DFT results

At the r²SCAN level, CuYSi (P63/mmc, hexagonal) shows a minimum plasma energy ħω_p over all directions of 2.11 eV, an intraband plasma frequency maximised over crystal directions of 3.16 eV, a root mean square Fermi velocity of 3.62 10⁵ m/s, a ρλ product of 27.1 10⁻¹⁶ Ω m², a ρ0λ along the optimal transport axis of 24.6 10⁻¹⁶ Ω m² and a ρ0λ along the worst transport axis of 34.0 10⁻¹⁶ Ω m².
According to r²SCAN, Nb16Ac2Ba5O40 (Pm, monoclinic) has a minimum plasma energy ħω_p over all directions of 0.79 eV, an intraband plasma frequency maximised over crystal directions of 3.48 eV, a root mean square Fermi velocity of 4.08 10⁵ m/s, a ρλ product of 46.1 10⁻¹⁶ Ω m², a ρ0λ along the optimal transport axis of 18.9 10⁻¹⁶ Ω m² and a ρ0λ along the worst transport axis of 242.2 10⁻¹⁶ Ω m².
According to r²SCAN, TlBa3N (Pnma, orthorhombic) has a minimum plasma energy ħω_p over all directions of 0.61 eV, an intraband plasma frequency maximised over crystal directions of 1.47 eV, a root mean square Fermi velocity of 2.19 10⁵ m/s, a ρλ product of 120.2 10⁻¹⁶ Ω m², a ρ0λ along the optimal transport axis of 68.8 10⁻¹⁶ Ω m² and a ρ0λ along the worst transport axis of 231.7 10⁻¹⁶ Ω m².
According to r²SCAN, PdRhH4 (P4/mmm, tetragonal) has a minimum plasma energy ħω_p over all directions of 5.29 eV, an intraband plasma frequency maximised over crystal directions of 5.47 eV, a root mean square Fermi velocity of 6.26 10⁵ m/s, a ρλ product of 11.2 10⁻¹⁶ Ω m², a ρ0λ along the optimal transport axis of 11.2 10⁻¹⁶ Ω m² and a ρ0λ along the worst transport axis of 11.3 10⁻¹⁶ Ω m².